With r2SCAN+rVV10, we obtain for Ba1 La2 Se4 (I-42d) a distance to the next valence band of 0.00 eV. With r²SCAN, we obtain for K3 O8 Tl3 Zr1 (R-3m) a distance to the next valence band of 0.05 eV. With r2SCAN+rVV10, we obtain for Cd3 S2 Te1 (Fdd2) a distance to the next valence band of 0.00 eV. With r²SCAN, we obtain for Rb2B2P2O9 (P-1) a distance to the next valence band of 0.07 eV. With r2SCAN+rVV10, we obtain for In1 K1 S4 Si1 (Cmcm) a distance to the next valence band of 0.34 eV. With r2SCAN+rVV10, we obtain for Ca1 Po4 Sc2 (P2/m) a distance to the next valence band of 0.01 eV. With r2SCAN+rVV10, we obtain for KAg2LaCl6 (R3) a distance to the next valence band of 0.00 eV. Calculations on As1 Ba1 Na1 S3 (P21/c) with r2SCAN+rVV10 yield a distance to the next valence band of 0.00 eV. Calculations on Rb3 S3 Sn1 (C2/m) with r2SCAN+rVV10 yield a distance to the next valence band of 0.54 eV. Calculations on PbZnTi2O6 (C2/c) with r²SCAN yield a distance to the next valence band of 0.24 eV. With r2SCAN+rVV10, we obtain for Br10 N5 P5 (P-1) a distance to the next valence band of 0.00 eV. Calculations on K3 Na2 Np1 O6 (C2/m) with r²SCAN yield a distance to the next valence band of 0.00 eV. With r²SCAN, we obtain for F2 I1 Li1 O2 (Cmcm) a distance to the next valence band of 0.00 eV. Calculations on N4 Sr1 Zn1 Zr2 (Cmcm) with r²SCAN yield a distance to the next valence band of 0.00 eV. With r²SCAN, we obtain for Bi1 Nb1 O6 Sr1 (P-31c) a distance to the next valence band of 0.00 eV. Calculations on Ra2 Se3 Sr1 (P-3m1) with r2SCAN+rVV10 yield a distance to the next valence band of 0.00 eV. With r2SCAN+rVV10, we obtain for RbNaAg2Br4 (I222) a distance to the next valence band of 1.35 eV. With r²SCAN, we obtain for Ac1 Ba2 Nb1 O6 (R-3) a distance to the next valence band of 0.00 eV. With r²SCAN, we obtain for Be1 S5 Sr2 Zr1 (Cmc21) a distance to the next valence band of 0.00 eV. With r2SCAN+rVV10, we obtain for Cl6 Fr1 Pa1 (R-3m) a distance to the next valence band of 0.00 eV. Calculations on H1 N3 Pa2 (C2/m) with r²SCAN yield a distance to the next valence band of 0.49 eV. With r2SCAN+rVV10, we obtain for Pb2 S6 Ta1 Tl3 (C2/m) a distance to the next valence band of 0.40 eV. Calculations on Al1 La3 Mg1 Se7 (P63) with r2SCAN+rVV10 yield a distance to the next valence band of 0.00 eV. With r²SCAN, we obtain for Bi1 Ge1 K1 O4 (P21/m) a distance to the next valence band of 0.00 eV. Calculations on F4 Lu1 Rb1 (Cmcm) with r²SCAN yield a distance to the next valence band of 0.00 eV. With r²SCAN, we obtain for In2Sn2O7 (Fd-3m) a distance to the next valence band of 0.00 eV. With r²SCAN, we obtain for YAgGe2S6 (C2/c) a distance to the next valence band of 0.08 eV. With r²SCAN, we obtain for Ca1 N4 Sr1 Ti2 (P4mm) a distance to the next valence band of 0.00 eV. Calculations on rocksalt CsCl with r2SCAN+rVV10 yield a distance to the next valence band of 0.00 eV. Calculations on Br7 In2 Rb1 Sn2 (Imm2) with r2SCAN+rVV10 yield a distance to the next valence band of 0.20 eV. With r²SCAN, we obtain for Mg3(AsO4)2 (Cmce) a distance to the next valence band of 0.00 eV. Calculations on Br2 Cl2 Pd1 Rb2 (Pmm2) with r2SCAN+rVV10 yield a distance to the next valence band of 0.00 eV.